Computed values

cubic PrRh3C in Pm-3m, no. 221 | HSE06 hybrid DFT | Seebeck coefficient at zero doping and T = 300 K: -5 uV/K | Seebeck coefficient at zero doping and T = 600 K: -8 uV/K | Seebeck coefficient at zero doping and T = 900 K: -7 uV/K